{"formula": "Co1 Ir1 Ni1 Ru1 Si8", "sg": "Pmm2", "xc": "GGA-PBEsol", "atomic volume [Å³ per atom]": 13.8}